Crystal, Symmetry, System, Functional, Remark, ⁹¹Zr anisotropic hyperfine coupling constant b (A∥ = a + 2b) [MHz]
monoclinic ZrO2, P21/c, "Hf on Zr's site next to N on O's site, charge 0, spin 1/2, on the O site with 3 Zr at a mean 2.09 Å, about C1 symmetry, nucleus: Zr with 6 O at 2.07 to 2.28 Å and 1 N at 2.12 Å, 2.12 Å from the atom with the most spin", r²SCAN on HSE06 geometries, this charge is never the stable one; the isotropic part lacks core polarization; in a test radical the isotropic part was over 25% off the all-electron value, -1.75